First-principles data

[r2SCAN+rVV10] (C2H5N4)(NO3) (Cc): mean electron effective mass = 7.60 electron masses
[r2SCAN+rVV10] C20H20N2NiO10 (P-1): mean electron effective mass = 5.90 electron masses